First-principles data

Crystal & Symmetry & Case & Functional & Remark & Result \\
\hline
fluorinated (0001)-oriented alpha-phase Al$_{2}$O$_{3}$, fluorine areal density 15.3×10¹⁴ cm⁻² & - & ligand transfer F* + SiCl4 → Cl* + SiFCl3, which hands Cl to a top Al atom (originally bonded to 3 O and 3 F), 1.37 nm² slab cell & transition-state theory on HSE06-D3(BJ)//r²SCAN+rVV10 & r2SCAN+rVV10 missed its lab check on barriers; a higher saddle may lie on the way; a surface atom is also pulled from its site & log10(rate/s⁻¹) per free site, from the gas at 1 Torr and 150 °C -32.5; log10(rate/s⁻¹) per free site, from the gas at 1 Torr and 250 °C -25.9; log10(rate/s⁻¹) per free site, from the gas at 1 Torr and 350 °C -21.4; log10 of the surface reaction rate constant in s⁻¹ at 150 °C, from the adsorbed state -26.2; log10 of the surface reaction rate constant in s⁻¹ at 250 °C, from the adsorbed state -18.8; log10 of the surface reaction rate constant in s⁻¹ at 350 °C, from the adsorbed state -13.8 \\
reaction Ru(EtCp)2* + H* → Ru(EtCp)* + EtCpH* on Ru(0001) precovered with 10.1 H per nm² & - & 1.59 nm² cell, EtCpH: 1-ethylcyclopentadiene & harmonic transition-state theory on optB88-vdW//rev-vdW-DF2 & the same calculation in rev-vdW-DF2 missed its lab check on clean surfaces' barriers; the search may have missed a lower arrangement of the layer; the path may rise further; only an estimate, as no saddle converged; may be too fast, as any rise to the separated fragments isn't counted & log10 k$_{fwd}$ (s⁻¹ per site, unit coverages) at 200 °C 2.0; log10 k$_{fwd}$ (s⁻¹ per site, unit coverages) at 300 °C 3.9; log10 k$_{fwd}$ (s⁻¹ per site, unit coverages) at 400 °C 5.3 \\
germanium vacancy close to the interface between SiO$_{2}$ and Si$_{0.75}$Ge$_{0.25}$(001) strained to the Si lattice constant & - & in the Si$_{0.75}$Ge$_{0.25}$, 6.3 Å away from interface 1, site bonded to 1 germanium and 3 silicon atoms & r2SCAN meta-GGA & one site in one model; shallow levels aren't counted; a nearby site is lower; a lower state of another sort isn't counted & equilibrium trap charge state with the Fermi level at E$_{v}$ of Si$_{0.75}$Ge$_{0.25}$ 0.00 e; equilibrium charge state with E$_{F}$ at the conduction band edge of Si$_{0.75}$Ge$_{0.25}$ -2 e \\
(101) surface of α-cristobalite SiO$_{2}$ bearing 2.4 trimethylsiloxy and 2.4 OH groups per square nanometer & - & surface C atom (bonded to 3 H, and to O of the adsorbate; 0.2 Å below the adsorbate-free surface's top heavy atom) beside reacted O3 (turned into CH3O3 (with CH3 from the slab, on Si)), 0.61 nm⁻² coverage & r²SCAN+rVV10 & one of several forms of this termination; other products may be lower & C-H bond distance 1.09 angstrom; length of the C-O bond to the adsorbed species 1.43 angstrom \\
an isolated pair of neutral Mn and Zn atoms & - & lowest electronic state found, spin-unrestricted & scalar-relativistic r²SCAN & spin-contaminated, so the true ground state's may differ & net unpaired electron count at an internuclear distance of 2 Å 5; net unpaired electron count at an internuclear distance of 2.2 Å 5 \\
gas-phase dissociative electron attachment e⁻ + Ni(EtCp)2 → Ni(EtCp) + EtCp⁻ & - & - & PBE0-D3(BJ)//ωB97X-D3(BJ) & not checked against measurements & thermodynamic energy threshold E$_{thr}$ at 0 K 1.91 eV \\
monoclinic ZrO$_{2}$ & - & vacancy-assisted diffusion of substitutional Hf on Zr sites, path: the lowest for long-range travel along one line, charge -4 & HSE06 hybrid DFT & not checked against measurements & migration energy barrier 2.97 eV \\
dissociative electron ionisation of an isolated FeOCl$_{2}$ molecule giving neutral FeOCl, Cl⁺ and 2 outgoing electrons & - & - & ωB97M-V//ωB97X-D3(BJ) & not checked against measurements; the double hybrid and the other functionals disagree; a ground state's spin is unsure & thermodynamic energy threshold E$_{thr}$ at 0 K 15.18 eV \\
aqueous B(OH)$_{2}$-OB(OH)$_{2}$ + OH⁻ reaction (B–O cleavage, B$_{2}$O$_{3}$ cluster model) & - & 3 extra explicit H2O, [etchant] = 1 M, associative alternative to the lowest pathway found & DLPNO-CCSD(T)/CBS//B3LYP-D4 plus ωB97M-V/SMD solvation & this method missed its lab check & maximum Gibbs energy rise from the reactants or any minimum to a later transition state at 25 °C 46.3 kJ/mol \\
OH⁻ attack on SiH$_{2}$(OSiH$_{3}$)–OSiH$_{3}$ (molecular model of HSQ) in water with cleavage of the Si–O bond & - & 3 additional explicit H₂O, etchant at 1 mol L⁻¹, associative reaction path & PBE0-D3(BJ)/SMD//B3LYP-D4 & this method missed its lab check; the change with temperature is unreliable & log₁₀(k$_{TST}$/s⁻¹) per bond (80 °C, [etchant] = 1 M) 5.0 \\
low-density a-InGaZnO$_{4}$ (ρ = 5.24 g/cm³) & - & Ga atom (bonded to 5 O; 3.89 Å from the defect) at an O vacancy (charge 0; the missing O was bonded to 2 In and 2 Zn; nearest metals In at 1.7 Å, Zn at 1.9 Å, In at 2.1 Å, Zn at 2.1 Å and Ga at 3.4 Å) & r2SCAN meta-GGA & such values missed their lab check; a learned potential made the glass & C_Q(⁷¹Ga) -16.3 MHz; quadrupolar asymmetry parameter η$_{Q}$ 0.68 \\
amorphous InGaZnO_x (In/Ga/Zn molar ratio 10/1/1) & - & O atom (bonded to 2 In and 1 Ga; to 3 In and 1 Ga without the defect; 3.32 Å from the defect) at an O vacancy (charge 0; the missing O was bonded to 2 In and 1 Ga; nearest metals In at 1.7 Å, In at 1.8 Å, Ga at 2.2 Å, In at 3.6 Å and Zn at 3.8 Å) & r2SCAN meta-GGA & such values missed their lab check; a learned potential made the glass; it may ionize in a larger cell & C_Q (e²qQ/h) of ¹⁷O 1.91 MHz; quadrupolar asymmetry parameter η$_{Q}$ 0.83 \\
monoclinic Ga2O3 & - & Tc on Ga's site, in its lowest form at each charge & r2SCAN meta-GGA & the supercell may bias an open shell's anisotropy; not checked against measurements & dE_f/dε for biaxial strain in the (001) plane, tension positive, q = 0 -100 meV/%; strain coefficient of the formation energy for uniaxial stress along [100], tension positive, charge state q = 0 -8 meV/% \\
parallel bilayer of GaSe-type AlTe on InSe in AbbA BccB stacking & - & site order bottom to top, uppercase = anion, coherently strained layers & HSE06 on r²SCAN+rVV10 geometries & not checked against measurements & highest valence-band energy minus the top-side vacuum energy, at 0.19 of the way from the Γ point to the K point -5.680 eV; layer 1 contribution to the VBM (layers counted from the bottom) 23 %; layer 2 contribution to the VBM (layers counted from the bottom) 77 %; conduction band edge at Γ with respect to the vacuum level above the slab -4.023 eV; projected weight of the lowest-energy conduction band state on layer 1 from the bottom 92 %; projected weight of the lowest-energy conduction band state on layer 2 from the bottom 8 % \\
gaseous AlEt3 & - & name: triethylaluminium & ωB97X-D3(BJ) & - & Al–C distance (center to ligand) 1.961 angstrom; angle C-Al-C 120 deg \\
the aqueous cleavage of the Si-B bond of Si(OH)3-BH3⁻ (a cluster model of boron-doped silicon) by OH⁻ & - & 3 further explicit waters, etchant at 1 mol/L, dissociative path & PBE0-D3(BJ)/SMD//B3LYP-D4 & this method missed its lab check; continuum solvation is poor at so high a charge & maximum Gibbs energy rise from the reactants or any minimum to a later transition state at 25 °C 125.6 kJ/mol; log₁₀(k$_{TST}$/s⁻¹) per bond (25 °C, [etchant] = 1 M) -9.2 \\
fragmentation pathway [NbOBr]⁺ → NbO + [Br]⁺ (gas phase) & - & - & ωB97M-V//ωB97X-D3(BJ) & not checked against measurements & fragmentation energy at 0 K 7.74 eV \\
Mo & Im$\bar{3}$m & Ti_Mo-C_i pair, 108-site supercell, pair separation 3.52 Å, 2 common host neighbors, C coordinated by 6 Mo & r2SCAN meta-GGA & - & relaxation volume difference ΔΩ$_{rel}$ (pair minus sum of isolated defects) 0.1 Å3; maximum displacement d$_{max}$ of the host atoms 0.38 angstrom; Ti Bader charge 1.21 e; d$_{min}$(Ti-Mo) 2.74 angstrom; displacement of Ti from the ideal lattice site 0.02 angstrom; C Bader charge -1.50 e \\
amorphous HfO$_{2}$ with one added Ir atom & - & charge state q = -1, electron chemical potential at midgap, average over the cells' most stable sites & HSE06 on r²SCAN geometries & not checked against measurements; a learned potential made the glass; the glass settled further in some cells & E$_{sol}$ vs. isolated Ir atom -2.28 eV \\
Al$_{3}$Ni$_{2}$ & P$\bar{3}$m1 & Cu replacing Al (Cu$_{\mathrm{Al}}$), Al site, Wyckoff position 2d & RPBE & not checked against measurements & E$_{f}$ − E$_{f}$,min for Cu sites, Ni-rich limit bounded by zero native defect formation energy 0.59 eV; E$_{f}$ − E$_{f}$,min for Cu sites, Al-rich limit bounded by zero native defect formation energy 1.93 eV; E$_{f}$ − E$_{f}$,min for Cu sites at mid-range chemical potentials 1.19 eV \\
Ni(CO)$_{4}$* → Ni(CO)$_{3}$* + CO* step on the Ni/Si-terminated NiSi(010) slab (bulk axes ordered b < a < c) & - & - & rev-vdW-DF2 & this method puts whole depositions too far uphill & ΔE$_{rxn}$ (species adsorbed separately) -0.80 eV \\
Al$_{2}$Cu & I4/mcm & Rh replacing Cu (Rh$_{\mathrm{Cu}}$) & r2SCAN meta-GGA & not checked against measurements & E$_{f}$ − E$_{f}$,min for Rh sites, Cu-rich limit bounded by zero native defect formation energy 0.00 eV; E$_{f}$ − E$_{f}$,min for Rh sites, Al-rich limit bounded by zero native defect formation energy 0.00 eV; E$_{f}$ − E$_{f}$,min for Rh sites at mid-range chemical potentials 0.00 eV \\
intermediate in the aqueous cleavage of the Sn-O bond of Sn(OH)3-OIn(OH)2(H2O) (a cluster model of an oxide of In, Ga, Zn or Sn, such as IGZO or ITO) by HCl & - & 3 further explicit waters, etchant at 1 mol/L, its parts already together, a path on which the metal first binds the new group; at this point: with the bond whole and a new group other than water on the metal & B3LYP-D4/C-PCM & - & Sn–O_LG distance (LG: leaving group) 2.124 angstrom; Sn–Cl distance to the incoming group 2.462 angstrom; ∠(new bond, bond to LG) 92 deg \\
gaseous P(vinyl)⁻ & - & doublet, rearranged, anion of: vinylphosphorus & ωB97X-D3(BJ) & - & Hirshfeld charge of the phosphorus atom -0.54 e; Hirshfeld spin on P 0.90 \\
MoSi$_{2}$ & I4/mmm & Pt diffusion by exchange with a vacancy, replacing molybdenum, with a molybdenum-site vacancy as its partner & r2SCAN meta-GGA & this method missed its lab check; may not be converged with the cell's size; an upper bound & Q at fixed vacancy concentration 5.94 eV \\
gas-phase DEA reaction MoO$_{2}$ClI + e⁻ → MoO$_{2}$I + Cl⁻ & - & - & r²SCAN-D4//ωB97X-D3(BJ) & not checked against measurements & thermodynamic energy threshold E$_{thr}$ at 0 K 0.82 eV \\
zincblende GaAs & F$\bar{4}$3m & F replacing As (F$_{\mathrm{As}}$), off-centre F configuration, q = +2, n$_{def}$ = 1 × 10^20 cm^-3, phonon–electron scattering omitted & HSE06 (partly with r²SCAN force constants) + T-matrix and Boltzmann transport & the same calculation in r2SCAN missed its lab check on dopants that give free carriers; the defect's scattering is probably a little low & lattice thermal conductivity at 300 K with a boundary scattering length of 20 nm 4.98 W/m·K; lattice thermal conductivity at 300 K with a boundary scattering length of 100 nm 8.40 W/m·K; lattice thermal conductivity at 300 K with a boundary scattering length of 1000 nm 12.8 W/m·K \\
insertion channel of the gas-phase SiF$_{2}$ + TiBr$_{4}$ reaction leading to Ti(SiBrF$_{2}$)Br$_{3}$ & - & - & ωB97X-D3(BJ) & - & Hirshfeld charge on Ti in the product 0.28 e; Hirshfeld charge on Si in the product 0.32 e \\
dimerized (100) surface of Si$_{0.5}$Ge$_{0.5}$ with (2×1) periodicity and one hydrogen atom adsorbed on each dimer atom & - & C atom (in CH3In; bonded to 3 H and In) of reacted InMe3 (split into CH3In (on Ge) and 2 × CH3 (on Si)), 0.82 nm⁻² coverage & r²SCAN ΔSCF on r²SCAN+rVV10 geometries & its lab check passed, but had no case like this; one random arrangement of the alloy; other products may be lower & C 1s binding energy (referenced to the vacuum level of the adsorbate-free surface, calibrated to one measured line) 288.32 eV \\
Y on Hf's site near the interface of monoclinic HfO2(001) on amorphous SiO2 & - & 0.9 Å into monoclinic HfO$_{2}$ from interface 2, site bonded to 7 O & r2SCAN meta-GGA & one site in one model; shallow levels aren't counted & stable charge state with the Fermi level at the VBM of monoclinic HfO$_{2}$ 1 e; lowest-formation-energy charge state for E$_{F}$ at the conduction band edge of m-HfO$_{2}$ -1 e \\
an isolated pair of neutral Mg and Te atoms & - & lowest electronic state found, relative to the separate atoms & scalar-relativistic Hartree-Fock & not checked against measurements & pair potential V(r) at r = 0.6 Å 704.7 eV; pair potential V(r) at r = 0.7 Å 441.9 eV; pair potential V(r) at r = 0.8 Å 274.8 eV; pair potential V(r) at r = 0.9 Å 170.8 eV; pair potential V(r) at r = 1 Å 108.9 eV; pair potential V(r) at r = 1.1 Å 71.75 eV \\
(10$\bar{1}$0) face of beta-Si$_{3}$N$_{4}$ carrying 4.5 NH$_{2}$ sites and 4.5 NH sites per nm² & - & band of the antisymmetric N-H stretch of hydrogen-bonded NH2 bonded to Si (6 modes per cell), 1.3 nm² per periodic cell & rev-vdW-DF2 & - & bond length averaged over the stretching bonds 1.025 angstrom \\